Simulation summary

GGA-PBEsol run on CaF2-type nickel disilicide, In(Ni) (remark: not checked against measurements) finished: relaxation volume = 25.1 Å³, rate of change of formation energy with (001) in-plane biaxial tensile strain = -144 meV/%, dE_f/dε (uniaxial stress ∥ [100], tensile ε > 0) = -42 meV/%
HSE run on near-interface N vacancy in Si3N4/Si(001), depth in Si = 0.1 Å, relative to interface 1 (remark: one site in one model; shallow levels aren't counted) finished: thermodynamically stable charge state with the Fermi level at the Si valence band maximum = 1 e, defect charge state with the Fermi level at the Si conduction band edge = -1 e